crystal; space group; expt.; method; result
Ba1 Mg1 Na2 O8 P2; P-3, trigonal; -; r2SCAN shifted to the HSE06 gap; "long-wavelength refractive index 1.64; electronic part of the relative permittivity (εel) 2.67; refractive index n (λ = 589 nm) 1.65; double refraction at long wavelengths 0.015; optical anisotropy Δn (589 nm) 0.015; Abbe no. 76"
Li1 O12 P4 Sm1; C2/c, monoclinic; -; r2SCAN shifted to the HSE06 gap; "long-wavelength refractive index 1.61; electronic part of the relative permittivity (εel) 2.58; refractive index n (λ = 589 nm) 1.62; double refraction at long wavelengths 0.028; optical anisotropy Δn (589 nm) 0.029; Abbe no. 80"
AgAlP2S6; Fdd2; -; r2SCAN shifted to the HSE06 gap; "long-wavelength refractive index 2.32; electronic part of the relative permittivity (εel) 5.40; refractive index n (λ = 589 nm) 2.43; double refraction at long wavelengths 0.198; optical anisotropy Δn (589 nm) 0.235; Abbe no. 17"
Cr1 Cs1 O7 V2; P2/c, monoclinic; -; r2SCAN+U shifted to the HSE06 gap; "long-wavelength refractive index 2.13; electronic part of the relative permittivity (εel) 4.52; refractive index n (λ = 589 nm) 2.21; double refraction at long wavelengths 0.173; optical anisotropy Δn (589 nm) 0.204; Abbe no. 18"
Al1 I1 Te1; C2/m, monoclinic; -; r2SCAN shifted to the HSE06 gap with spin–orbit coupling; "long-wavelength refractive index 2.31; electronic part of the relative permittivity (εel) 5.32; refractive index n (λ = 589 nm) 2.45; double refraction at long wavelengths 0.116; optical anisotropy Δn (589 nm) 0.145; energy at which direct absorption first reaches 1 per micrometre 2.65 eV"
Cl1 O4 Tl1; Pnma, orthorhombic; refractive index = 1.6445 (at 589 nm, middle principal value); r2SCAN shifted to the HSE06 gap with spin–orbit coupling; "long-wavelength refractive index 1.74; electronic part of the relative permittivity (εel) 3.04; refractive index n (λ = 589 nm) 1.77; double refraction at long wavelengths 0.008; optical anisotropy Δn (589 nm) 0.008; Abbe no. 44"
C14H10N2OS; Pc; -; r2SCAN+rVV10 shifted to the HSE06 gap; "long-wavelength refractive index 2.04; electronic part of the relative permittivity (εel) 4.14; refractive index n (λ = 589 nm) 2.27; double refraction at long wavelengths 0.391; optical anisotropy Δn (589 nm) 0.568; energy at which direct absorption first reaches 1 per micrometre 2.66 eV"
C10H5ClF2N2OS; P-1; -; r2SCAN+rVV10 shifted to the HSE06 gap; "long-wavelength refractive index 1.84; electronic part of the relative permittivity (εel) 3.40; refractive index n (λ = 589 nm) 1.91; double refraction at long wavelengths 0.520; optical anisotropy Δn (589 nm) 0.613; Abbe no. 16"
Br1 O1 Sm1; P4/nmm, tetragonal; -; r2SCAN+rVV10 shifted to the HSE06 gap; "long-wavelength refractive index 2.03; electronic part of the relative permittivity (εel) 4.12; refractive index n (λ = 589 nm) 2.07; double refraction at long wavelengths 0.077; optical anisotropy Δn (589 nm) 0.081; Abbe no. 36"
Ba2 La1 Se5 Zn1; Cmc21, orthorhombic; -; r2SCAN+rVV10 shifted to the HSE06 gap; "long-wavelength refractive index 2.72; electronic part of the relative permittivity (εel) 7.41; refractive index n (λ = 589 nm) 2.75; double refraction at long wavelengths 0.469; optical anisotropy Δn (589 nm) 1.070; energy at which direct absorption first reaches 1 per micrometre 1.08 eV"
In2HfBr5Cl; I4mm; -; r2SCAN+rVV10 shifted to the HSE06 gap; "long-wavelength refractive index 2.16; electronic part of the relative permittivity (εel) 4.65; refractive index n (λ = 589 nm) 2.26; double refraction at long wavelengths 0.007; optical anisotropy Δn (589 nm) 0.006; Abbe no. 15"
Br6 Np1 Tl2; P-31m, trigonal; -; r2SCAN+rVV10 shifted to the HSE06 gap; "long-wavelength refractive index 1.95; electronic part of the relative permittivity (εel) 3.79; refractive index n (λ = 589 nm) 2.02; double refraction at long wavelengths 0.097; optical anisotropy Δn (589 nm) 0.124; energy at which direct absorption first reaches 1 per micrometre 2.61 eV"
C10H10N2O4; P-1, triclinic; -; r2SCAN+rVV10 shifted to the HSE06 gap; "long-wavelength refractive index 1.73; electronic part of the relative permittivity (εel) 3.01; refractive index n (λ = 589 nm) 1.79; double refraction at long wavelengths 0.431; optical anisotropy Δn (589 nm) 0.501; Abbe no. 18"
At2 Cs1; I4/mmm, tetragonal; -; r2SCAN+rVV10 shifted to the HSE06 gap; "long-wavelength refractive index 2.52; electronic part of the relative permittivity (εel) 6.36; double refraction at long wavelengths 1.657; optical anisotropy Δn (589 nm) 4.744; energy at which direct absorption first reaches 1 per micrometre 1.86 eV; computed energy difference ΔE (absorption onset minus band gap) 0.08 eV"
Ag2 Bi2 O2 S1 Se1; P4mm, tetragonal; -; r2SCAN shifted to the HSE06 gap with spin–orbit coupling; "long-wavelength refractive index 3.25; electronic part of the relative permittivity (εel) 10.6; refractive index n (λ = 589 nm) 4.01; double refraction at long wavelengths 0.157; optical anisotropy Δn (589 nm) 0.080; energy at which direct absorption first reaches 1 per micrometre 1.36 eV"
C11H18N8O3; Pmn21, orthorhombic; -; r2SCAN+rVV10 shifted to the HSE06 gap; "long-wavelength refractive index 1.65; electronic part of the relative permittivity (εel) 2.73; refractive index n (λ = 589 nm) 1.68; double refraction at long wavelengths 0.167; optical anisotropy Δn (589 nm) 0.181; Abbe no. 37"
SbOBr; C2/m; -; r2SCAN+rVV10 shifted to the HSE06 gap; "long-wavelength refractive index 2.33; electronic part of the relative permittivity (εel) 5.45; refractive index n (λ = 589 nm) 2.50; double refraction at long wavelengths 0.527; optical anisotropy Δn (589 nm) 0.725; energy at which direct absorption first reaches 1 per micrometre 2.87 eV"
Br4 In1 Np1; C2/c, monoclinic; -; r2SCAN+rVV10 shifted to the HSE06 gap; "long-wavelength refractive index 1.97; electronic part of the relative permittivity (εel) 3.86; refractive index n (λ = 589 nm) 2.03; double refraction at long wavelengths 0.062; optical anisotropy Δn (589 nm) 0.076; Abbe no. 20"
S1 Zn1; P3m1, trigonal; "S1 Zn1 (wurtzite, P63mc): size of the birefringence = 0.004 (single crystal, at 1400 nm); S1 Zn1 (zincblende, F-43m): refractive index = 2.25 (at 10600 nm), electronic permittivity = 5.14"; r2SCAN shifted to the HSE06 gap; "long-wavelength refractive index 2.28; electronic part of the relative permittivity (εel) 5.20; refractive index n (λ = 589 nm) 2.37; double refraction at long wavelengths 0.009; optical anisotropy Δn (589 nm) 0.010; Abbe no. 20"
Li2 O4 Pu1; Pnma, orthorhombic; -; r2SCAN shifted to the HSE06 gap; "long-wavelength refractive index 2.21; electronic part of the relative permittivity (εel) 4.87; refractive index n (λ = 589 nm) 2.41; double refraction at long wavelengths 0.126; optical anisotropy Δn (589 nm) 0.353; energy at which direct absorption first reaches 1 per micrometre 2.54 eV"
Ba2 Rb3 Te6 U1; C2/m, monoclinic; -; r2SCAN+rVV10 shifted to the HSE06 gap; "long-wavelength refractive index 2.43; electronic part of the relative permittivity (εel) 5.89; refractive index n (λ = 589 nm) 2.53; double refraction at long wavelengths 0.109; optical anisotropy Δn (589 nm) 0.278; energy at which direct absorption first reaches 1 per micrometre 1.47 eV"
SrGeSeO6; P-31c; -; r2SCAN shifted to the HSE06 gap; "long-wavelength refractive index 1.80; electronic part of the relative permittivity (εel) 3.25; refractive index n (λ = 589 nm) 1.83; double refraction at long wavelengths 0.040; optical anisotropy Δn (589 nm) 0.044; Abbe no. 49"
(NH4)2MnCl4·2H2O; I-42m, tetragonal; (NH4)2MnCl4(H2O)2 (phase not stated): refractive index = 1.644 (at 589 nm, in the basal plane); r2SCAN+U+rVV10 shifted to the HSE06 gap; "long-wavelength refractive index 1.67; electronic part of the relative permittivity (εel) 2.79; refractive index n (λ = 589 nm) 1.69; double refraction at long wavelengths 0.037; optical anisotropy Δn (589 nm) 0.040; Abbe no. 49"
Ge2 N2 O1; Cmc21, orthorhombic; Ge2 N2 O1 (phase not stated): refractive index = 1.8 (film, GeO2 layer nitrided by long ammonia anneal); r2SCAN shifted to the HSE06 gap; "long-wavelength refractive index 1.89; electronic part of the relative permittivity (εel) 3.59; refractive index n (λ = 589 nm) 1.93; double refraction at long wavelengths 0.091; optical anisotropy Δn (589 nm) 0.096; Abbe no. 39"
C23H14O3; P-1, triclinic; -; r2SCAN+rVV10 shifted to the HSE06 gap; "long-wavelength refractive index 1.87; electronic part of the relative permittivity (εel) 3.51; refractive index n (λ = 589 nm) 1.96; double refraction at long wavelengths 0.253; optical anisotropy Δn (589 nm) 0.344; Abbe no. 12"
Ca2 In1 O6 Ta1; C2/m, monoclinic; -; r2SCAN shifted to the HSE06 gap; "long-wavelength refractive index 1.97; electronic part of the relative permittivity (εel) 3.89; refractive index n (λ = 589 nm) 2.01; double refraction at long wavelengths 0.027; optical anisotropy Δn (589 nm) 0.029; Abbe no. 37"
In4 Se1 Te3; Pmn21, orthorhombic; -; r2SCAN+rVV10 shifted to the HSE06 gap; "long-wavelength refractive index 3.20; electronic part of the relative permittivity (εel) 10.2; refractive index n (λ = 589 nm) 3.75; double refraction at long wavelengths 0.374; optical anisotropy Δn (589 nm) 0.995; energy at which direct absorption first reaches 1 per micrometre 1.11 eV"
Cl6 In1 K2 Na3; C2/m, monoclinic; -; r2SCAN+rVV10 shifted to the HSE06 gap; "long-wavelength refractive index 1.72; electronic part of the relative permittivity (εel) 2.97; refractive index n (λ = 589 nm) 1.77; double refraction at long wavelengths 0.011; optical anisotropy Δn (589 nm) 0.008; Abbe no. 22"
Tl5PS4Cl2; Amm2; -; r2SCAN+rVV10 shifted to the HSE06 gap; "long-wavelength refractive index 2.44; electronic part of the relative permittivity (εel) 5.96; refractive index n (λ = 589 nm) 2.65; double refraction at long wavelengths 0.140; optical anisotropy Δn (589 nm) 0.228; energy at which direct absorption first reaches 1 per micrometre 2.47 eV"
Cs3DyY2S6; C2/m; -; r2SCAN+rVV10 shifted to the HSE06 gap; "long-wavelength refractive index 2.17; electronic part of the relative permittivity (εel) 4.70; refractive index n (λ = 589 nm) 2.26; double refraction at long wavelengths 0.050; optical anisotropy Δn (589 nm) 0.063; Abbe no. 16"
Cs1 Eu1 O2; P63/mmc, hexagonal; -; r2SCAN shifted to the HSE06 gap; "long-wavelength refractive index 1.90; electronic part of the relative permittivity (εel) 3.62; refractive index n (λ = 589 nm) 1.95; double refraction at long wavelengths 0.095; optical anisotropy Δn (589 nm) 0.115; Abbe no. 25"
Ba1 H4 O6; P1, triclinic; -; r2SCAN shifted to the HSE06 gap; "long-wavelength refractive index 1.61; electronic part of the relative permittivity (εel) 2.59; refractive index n (λ = 589 nm) 1.62; double refraction at long wavelengths 0.069; optical anisotropy Δn (589 nm) 0.073; Abbe no. 64"